Calculated properties

## 4H-SiC, vanadium dopant on a Si site complexed with a P dopant on a C site, 4H polytype, charge +1, spin 1/2, on the quasi-cubic site of C and the quasi-cubic site of Si, about Cs symmetry, nucleus: P with 3 Si at 2.17 Å and 1 V at 2.31 Å, part of the defect, 2.31 Å from the atom with the most spin
PBEsol on HSE06 geometries results
net spin on the atom (in its Voronoi cell): 0.009 electrons

## monoclinic HfO2 (P21/c), Ta–Al defect pair (Ta_Hf–Al_Hf), charge -1, spin 1/2, about C1 symmetry, nucleus: Ta with 7 O at 2.02 to 2.23 Å, part of the defect and with the most spin
DD-PBE0 on HSE06 geometries results
net spin on the atom (in its Voronoi cell): 0.646 electrons